First-principles data

BaRu2P2 (I4/mmm), neutral Ru vacancy, 25-atom simulation cell / PBEsol / density of electronic states g(E) within roughly 0.4 eV on either side of the Fermi level 0.426 states/eV per atom
(11-20)-oriented ordered Sn0.25Si0.75 surface (P3m1), film thickness: 10.0 Å, termination: H / r2SCAN / ionisation energy 4.68 eV